Simulation summary

| compound | symmetry | functional | remark | result |
|---|---|---|---|---|
| Ti3Ru4Ta | Pmmm | PBEsol | - | min. optical phonon freq. at Γ (imag. as negative) 102.6 cm^-1; electron-phonon mass enhancement parameter λ 0.248; electron mean free path λ (300 K) 19.21 nm |
| NaYW2O8 | I-4 | r2SCAN | - | ΔEf -2.75 eV per atom |
| WNb2C2Si | P63/mmc | HSE06 | - | min. optical phonon freq. at Γ (imag. as negative) 58.68 cm^-1 |
| tantalum pentoxide | C2/m | r2SCAN | without LO-TO splitting | ω_max(Γ) 1003 cm^-1 |